- monoclinic hafnium oxide (P2_1/c), Ta interstitial (Ta_i), charge -1: r2SCAN (remark: such values missed their lab check, which had only other elements; the frozen core may make Hf's shifts 10 to 20% too large) initial-state Hf 4f binding-energy shift from the perfect crystal (one atom 3.3 Å from the defect's centre) -0.07 eV, initial-state Hf 4f binding-energy shift from the perfect crystal (one atom 4.9 Å from the defect's centre) -0.55 eV